Computed values

Task: estimate the r²SCAN+rVV10 result for a surface Al atom (bonded to 3 N, and to Cl of the adsorbate; 0.1 Å above the adsorbate-free surface's top heavy atom) beside reacted SiMe3Cl (split into C3H9Si (on Al and N) and Cl (on Al)) on bare AlN(10-10) surface (adsorbate coverage of 1.08 per nm²) (remark: other products may be lower).
Answer: d_min(Al–N) 1.87 Å, length of the longest aluminum–nitrogen bond 1.95 Å and bond length between surface Al and adsorbate Cl 2.16 Å